Calculated properties

Within r2SCAN+U, NiMn2V3P6O24 (R3, rhombohedral) is found to have a volume of 12.1 Å^3/atom.

TaThC2 (Pnma, orthorhombic) was studied in r2SCAN, where its ρ equals 12.12 g/cc, its ΔE vs. competing phases equals -46 meV/atom, its cohesive energy Ec equals 7.88 eV per atom and its density of states at the Fermi level equals 0.31 per eV per atom.

Within r2SCAN, CaAs2O6 (P-31m) is found to have a ρ of 4.58 g/cc, a ΔE vs. competing phases of -79 meV/atom and a cohesive energy Ec of 4.67 eV per atom.

Ti2CaO4 (Cmcm, orthorhombic) was studied in HSE06 (remark: without scattering by spins), where its a-axis lattice thermal conductivity at 300 K (BTE, HSE06) equals 13.47 W/(m K), its bb component of the lattice thermal conductivity tensor at 300 K (BTE with HSE06 force constants) equals 10.96 W/(m K), its lattice part of the thermal conductivity parallel to c at 300 K (Boltzmann transport theory, HSE06 hybrid DFT) equals 10.62 W/(m K), its directionally averaged lattice thermal conductivity κL of the isotopically pure crystal at 300 K from the HSE06 phonon BTE equals 11.81 W/(m K) and its κph at 300 K along the most thermally conductive direction, from the BTE at the HSE06 level equals 13.47 W/(m K).

Within PBEsol, ZrMo7 (P4/mmm) is found to have a ρ of 9.99 g/cc, a ΔE vs. competing phases of 29 meV/atom and a density of states at the Fermi level of 0.56 per eV per atom.

Within phonons alone in r2SCAN, at 300 K, AlPd2Ca (P6_3/mmc, hexagonal) is found to have an electron MFP at 300 K (r²SCAN, incl. SOC correction if any) of 12.8 nm and a ρph(300 K) of 8.92 uOhm cm.

MgCdSn2P4 (I-4) was studied in HSEsol (remark: without LO-TO splitting), where its highest-frequency Γ mode without LO–TO splitting equals 373 cm⁻¹.

Within Boltzmann equation in PET-OMat, on a structure that the potential relaxed and DFT didn't, FeHfCl6 (P-31c) (temperature: 300) is found to have an average phonon broadening relative to mode frequency at 300 K from the BTE with a machine-learning force field of 7.20 %, a coherence fraction κC/κL at 300 K (MLIP, BTE) of 11.00 %, a fractional four-phonon scattering rate Γ4/Γ_tot of heat-carrying phonons at 300 K from the Boltzmann transport equation (BTE) using an ML interatomic potential of 9.0 % and a phonon mean free path at 50% cumulative lattice thermal conductivity at 300 K (BTE, machine-learning potential) of 17.0 nm.

AuZr (111) (Cmcm, orthorhombic) was studied in r2SCAN+rVV10, where its vacuum work function equals 4.03 eV.

Within r2SCAN, RuSbO4 (I4_1md, tetragonal) is found to have a bulk elastic modulus of 229 GPa.

HfAu (P4/nmm) was studied in the bands' velocities (r2SCAN, with PBEsol's spin-orbit correction), where its plasma frequency ωp (r²SCAN, with any spin-orbit correction) equals 4.30 eV.

BiLa3O6 (P2_1/c, monoclinic) was studied in r2SCAN, where its magnetic moment equals 0.00 Bohr magnetons per atom.

SiNCl (Pca2_1, orthorhombic) was studied in r2SCAN, where its bulk elastic modulus equals 30 GPa.

Within r2SCAN, the (210) surface of Hf2NbSi2 (P4/mbm) is found to have a vacuum work function of 4.11 eV.

Ga2Ti6N (P4/mmm, tetragonal) was studied in r2SCAN, where its volume equals 14.8 Å^3/atom.

Within r2SCAN+rVV10, BaBPO5 (21-30) (P3_221, trigonal) is found to have an E_surf of 0.83 J m⁻².

Within r2SCAN, Mg(ClO4)2 (P21/c) is found to have a r2SCAN high-frequency relative permittivity of 2.30.

Ta2S9 (P-1) was studied in AMSET without the carriers' screening of phonons (r2SCAN's bands fitted to HSE06's, with spin-orbit coupling), where its n-type carrier mobility at 300 K computed with AMSET equals 14 cm² V⁻¹ s⁻¹, its maximum n-type power factor at 300 K (AMSET) equals 5.7 μW/(cm K²), its Seebeck coefficient calculated with AMSET at 300 K and an electron concentration of 10¹⁹ cm⁻³ equals -445 μV/K, its peak n-type ZT at 300 K with an assumed lattice thermal conductivity equals 0.16, its μe (AMSET, 300 K, second-best axis) equals 12 cm² V⁻¹ s⁻¹ and its polar optical phonon scattering rate of electrons in the pure crystal at 300 K equals 49.6 per ps.

Within derived from AMSET without the carriers' screening of phonons (r2SCAN's bands fitted to HSE06's, with spin-orbit coupling), and from the phonons' Boltzmann equation (r2SCAN), ilmenite BiNaO3 (R-3, rhombohedral) is found to have a p-type zT_max at 600 K with κ_lat extrapolated from 300 K of 0.0323.

PbUO4 (Pbcm) was studied in r2SCAN, where its bulk elastic modulus equals 86 GPa.

Within r2SCAN, Sc3SeS2 (10-12) (P6_3/mmc, hexagonal) is found to have an E_surf of 0.91 J m⁻².

Sc5O6 (C2/m, monoclinic) was studied in r2SCAN, where its ρ equals 4.19 g/cc, its ΔE vs. competing phases equals 82 meV/atom, its cohesive energy Ec equals 6.81 eV per atom and its density of states at the Fermi level equals 0.36 per eV per atom.

Within r2SCAN, Gd2Mo3O12 (P-421m) is found to have an enthalpy of formation of -2.69 eV per atom.

Eu2AsI (R-3m) was studied in Boltzmann equation in r2SCAN, where its mode-averaged phonon linewidth normalized by frequency at 300 K with the r2SCAN meta-GGA equals 1.2 %.